Calculated properties

TaSiC2 [R3m], -1.6% uniaxial strain along [1-100] by rVV10 → density of states within about 0.2 eV of the Fermi level 0.394 states/eV per atom, mean Fermi velocity 3.599 10⁵ m/s
LaNi2Ge2 [I4/mmm] by vdW-DF-cx → density of states within about 0.2 eV of the Fermi level 0.814 states/eV per atom
cobalt nickel boride CoNiB2 [P2_1/m], -2.4% uniaxial deformation along [001], cell otherwise fixed by PBEsol → density of states within about 0.2 eV of the Fermi level 0.450 states/eV per atom, uniaxial stress, positive in tension -12.95 GPa
Pb3SiGe4 [P3m1] by PBE → density of states within about 0.2 eV of the Fermi level 0.339 states/eV per atom
NiW2 [Fm-3m] by WC → density of states within about 0.2 eV of the Fermi level 1.211 states/eV per atom, mean Fermi velocity 3.936 10⁵ m/s
ordered In0.5Ga0.5P0.5Sb0.5 [R3m], +1.5% uniaxial deformation along [11-20] by PBEsol → density of states within about 0.2 eV of the Fermi level 0.146 states/eV per atom, energy relative to the unstrained cell 0.858 meV/atom, uniaxial stress, positive in tension 0.759 GPa
Sr2HfTaO6 [P4/mmm] by vdW-DF-cx → density of states within about 0.2 eV of the Fermi level 0.203 states/eV per atom
Th-Au compound ThAu [Cmcm] by PBEsol → density of states within about 0.2 eV of the Fermi level 1.052 states/eV per atom, mean Fermi velocity 3.289 10⁵ m/s